1. θ-Al₂O₃ [C2/m, #12], H–H defect pair (Hᵢ–Hᵢ), charge +1, spin 1/2, about C1 symmetry, nucleus: O with 1 H at 1.55 Å and 3 Al at 1.78 to 1.93 Å, 1.55 Å from the atom with the most spin: DD-PBE0 on HSE06 geometries (remark: this charge is never the stable one) ¹⁷O isotropic hyperfine coupling constant -134 MHz, uniaxial hyperfine constant b of the oxygen-17 nucleus (A∥ = a + 2b) -29.9 MHz, ¹⁷O CQ -0.83 MHz, local spin population from Voronoi analysis 0.178 electrons
2. baddeleyite-type HfO₂, Ca–N defect pair (Ca_Hf–N_O), charge +2, spin 1/2, on the O site with 3 Hf at a mean 2.08 Å, about C1 symmetry, nucleus: O with 1 N at 1.35 Å, 2 Hf at 2.17 to 2.55 Å and 1 Ca at 2.26 Å, 1.35 Å from the atom with the most spin: DD-PBE0 on HSE06 geometries ¹⁷O isotropic hyperfine coupling constant -14.8 MHz, uniaxial hyperfine constant b of the oxygen-17 nucleus (A∥ = a + 2b) -29.1 MHz, ¹⁷O CQ -12.1 MHz, local spin population from Voronoi analysis 0.157 electrons
3. monoclinic ZrO2 [P21/c], Al on Zr's site next to a vacancy of O, charge 0, spin 1/2, on the O site with 3 Zr at a mean 2.09 Å, about C1 symmetry, nucleus: O with 3 Zr at 2.05 to 2.15 Å, 4.55 Å from the atom with the most spin: r2SCAN on HSE06 geometries (remark: in a test radical the isotropic part was over 25% off the all-electron value) ¹⁷O isotropic hyperfine coupling constant -8.50 MHz, uniaxial hyperfine constant b of the oxygen-17 nucleus (A∥ = a + 2b) -3.72 MHz